Q: What does r²SCAN give for Ti-site Mg in Mn$_4$TiW (F$\bar{4}$3m) (1 out of 4)?
A: The a-axis length is 6.647 angstrom, the avg. dopant–NN distance (16 neighbors) is 2.779 angstrom and the relative change in volume per atom is 0.056 %.